We ran DFT (PBEsol) on trigonal Cs₃Sc₈Th₃Se₁₆ (space group P3m1, No. 156) and found that its mean atomic volume is 26.4 Å3/atom.
We ran r2SCAN meta-GGA on monoclinic Y₂IrO₆ (space group P2₁/c, No. 14) and found that its mean atomic volume is 13.0 Å3/atom.
We ran r2SCAN meta-GGA on monoclinic ScZr₂Ti₂N₄ (space group C2/m, No. 12) and found that its mean atomic volume is 12.1 Å3/atom.
When trigonal HfTi₂Sn₃B₂O₉N₂ (space group P312, No. 149) is calculated with r2SCAN meta-GGA, the mean atomic volume is 16.0 Å3/atom.
When WO(CO4) (space group P4/n) (no spin) is calculated with r2SCAN+U+rVV10, the mean atomic volume is 9.8 Å3/atom.
When V42Ga13BC14 (space group Amm2) (no spin) is calculated with r2SCAN meta-GGA, the mean atomic volume is 11.8 Å3/atom.
We ran DFT (PBEsol) on triclinic K₃Co₂TaN₄ (space group P1̄, No. 2) and found that its mean atomic volume is 19.0 Å3/atom.
When triclinic Ni₈Cr₂O₁₁ (space group P1̄, No. 2) is calculated with r2SCAN+U, the mean atomic volume is 9.5 Å3/atom.